Calculations on a Bi-for-Te substitution (site 2 of 2) in ordered CdS0.25Te0.75 (No. 38) (sublattice concentration 1/12) with DFT (r2SCAN) yield a substitution energy of 2.21 eV.
Calculations on an As-for-Ge substitution (site 1 of 2) in ordered Y4Ge2.5Sn0.5 (No. 82) (sublattice concentration 1/10) with MACE-MPA-0 (machine-learned potential) yield a substitution energy of -1.13 eV.
Calculations on Al substituting for Zn (site 2 of 2) in CdHg2Zn2Te5 (P1) (1 in 6) with DFT (r2SCAN) (remark: doubtful: the k-mesh, or the interpolation on it, may be too coarse) yield a substitution energy of 0.82 eV.
Calculations on a Sb-for-Sn substitution in SnGe11 (No. 8) (sublattice concentration 1/4) with hybrid DFT (HSE06) (remark: doubtful: it includes the strain energy of another functional's geometry) yield a substitution energy of 0.69 eV.
Calculations on a Pt-for-Ru substitution (next to 4 Al and 4 Ti) in Ti3Ru4Al (No. 47) (sublattice concentration 1/16) with hybrid DFT (HSE06) yield a substitution energy of -1.05 eV.
Calculations on an O-for-F substitution (next to 4 Rb) in Rb3PdF5 (No. 127) (sublattice concentration 1/20) with DFT (LDA) (remark: doubtful: it includes the strain energy of another functional's geometry) yield a substitution energy of 4.43 eV.
With vdW-DF-C09, we obtain for a Ga-for-Mg substitution in B1 magnesia (sublattice concentration 1/16) (remark: doubtful: it includes the strain energy of another functional's geometry) a substitution energy of 4.53 eV.
Calculations on a Zr-for-Mo substitution in A15 Mo3Sn (sublattice concentration 1/24) with DFT-PBEsol yield a substitution energy of -0.77 eV.
Calculations on Sb substituting for Sn (10-fold site) in Au7In6Sn2 (R3) (1 in 4) with DFT-PBEsol (remark: doubtful) yield a substitution energy of 0.04 eV.
Calculations on Sb substituting for P (3-fold site) in Mg2LaZnP3 (P63/mmc) (1 in 18) with DFT-PBEsol yield a substitution energy of 0.93 eV.
Calculations on a Te-for-S substitution (next to 3 Sn) in HfSn3S2Se6 (No. 6) (sublattice concentration 1/8) with HSE06+D3(BJ) (remark: doubtful: it includes the strain energy of another functional's geometry) yield a substitution energy of 0.80 eV.
Calculations on a Se-for-O substitution in lithium niobite (LiNbO2) (sublattice concentration 1/16) with DFT (r2SCAN) (remark: doubtful) yield a substitution energy of 5.28 eV.
Calculations on an I-for-Te substitution in CrPd5Te (No. 123) (sublattice concentration 1/4) with r²SCAN+rVV10 (remark: not the ground state; doubtful: it includes the strain energy of another functional's geometry) yield a substitution energy of 1.27 eV.
Calculations on Mo substituting for Pt (next to 5 Se and 1 Te) in Ti2Pt2Se7Te (Pm) (1 in 4) with PET-OMat-S (machine-learned potential) (remark: doubtful: it includes the strain energy of another functional's geometry) yield a substitution energy of 0.59 eV.
With rVV10, we obtain for a Ge-for-As substitution in ordered In0.8Al0.2P0.6As0.4 (No. 8) (sublattice concentration 1/6) (remark: doubtful: it includes the strain energy of another functional's geometry) a substitution energy of 1.27 eV.
With DFT-PBEsol, we obtain for an Au-for-Pd substitution (next to 3 Cd and 6 La) in LaPdCd (No. 157) (sublattice concentration 1/9) a substitution energy of 0.01 eV.
With DFT-PBEsol, we obtain for Hg substituting for B in cubic BAs (F-43m) (1 in 16) (remark: doubtful) a substitution energy of 3.14 eV.
With PET-OMat-S+D3(BJ) (machine-learned potential), we obtain for a Sr-for-Ba substitution in BaCuSi2P3 (No. 11) (sublattice concentration 1/6) a substitution energy of 0.24 eV.
With r²SCAN+rVV10, we obtain for a Ge-for-Zn substitution (site 2 of 2) in 4H-zinc(II) sulfide (No. 186) (sublattice concentration 1/16) a substitution energy of 2.81 eV.
With DFT (LDA), we obtain for P substituting for S in Ge6SSeTe4 (P3m1) (1 in 4) (remark: doubtful: it includes the strain energy of another functional's geometry) a substitution energy of 1.05 eV.
With OFR2, we obtain for a Ge-for-Al substitution in MoRu3Al2 (No. 123) (sublattice concentration 1/8) (remark: doubtful: it includes the strain energy of another functional's geometry) a substitution energy of 0.78 eV.
With DFT (LDA), we obtain for a Sn-for-Pb substitution (site 3 of 4) in ordered PbSe0.25Te0.75 (No. 6) (sublattice concentration 1/16) a substitution energy of 0.29 eV.
Calculations on a N-for-B substitution (site 1 of 3) in yttrium tetraboride (No. 127) (sublattice concentration 1/32) with DFT (LDA) (remark: doubtful: it includes the strain energy of another functional's geometry) yield a substitution energy of 1.66 eV.
Calculations on a Cr-for-Mo substitution in Chevrel-phase Mo3Te4 (sublattice concentration 1/12) with DFT-PBEsol yield a substitution energy of 0.34 eV.